Computed values

1. decomposition step of surface-bound cyclic CCHCHCHCHCH to cyclic CCCHCHCHCH plus adsorbed H on Ir(211): harmonic transition-state theory on rev-vdW-DF2 (remark: this method missed its lab check on barriers) log10 k_f(200 °C) in s⁻¹ 4.1, log10 k_f(300 °C) in s⁻¹ 5.7, log10 k_f(400 °C) in s⁻¹ 6.8, lg(k_rev/s⁻¹) at 300 °C, site-normalised, unit coverages 4.8